* PdPtF6 (R-3), (11-20) surface, 5.3 Å film: PBE surface energy 0.56 J/m2